Simulation summary

compound	case	method	remark	result
α-cristobalite SiO2 (101) with silanol number αOH = 4.9 nm⁻² (single silanols)	C atom (in C9H23HfN2O; bonded to 2 H, N and C; one of 2 alike) of the adsorbed product of the step O-Hf(NEtMe)3* + iPrOH → O-Hf(NEtMe)2(OiPr)* + HNEtMe (earlier: Hf(NEtMe)4 binds at O-H and loses NEtMe as HNEtMe), surface concentration Γ = 0.61 nm⁻²	r2SCAN ΔSCF on r2SCAN+rVV10 geometries	not checked against measurements; the product may have lower forms	XPS chemical shift of C 1s vs. C bonded to 2 H, N and C in Hf(NEtMe)4(g) -0.25 eV; initial-state part of the C 1s shift (relative to C bonded to 2 H, N and C in gaseous Hf(NEtMe)4) 0.35 eV; final-state (screening) part of the C 1s shift (relative to C bonded to 2 H, N and C in gaseous Hf(NEtMe)4) -0.60 eV
pristine RuAl(110)	C atom (bonded to H and 2 C, and to 2 Ru of the surface) of intact adsorbed Ru(EtCp)2, surface concentration Γ = 1.00 nm⁻²	PBEsol ΔSCF on r2SCAN+rVV10 geometries	not checked against measurements; partly dissociated, with a bond stretched by over 18%; at best metastable, as a reacted form is lower	C 1s binding energy shift relative to C bonded to H, 2 C and Ru in gas-phase Ru(EtCp)2 (1.43, 1.43 and 2.18 Å from its heavy neighbors), with the adsorbate-free surface's work function added -0.45 eV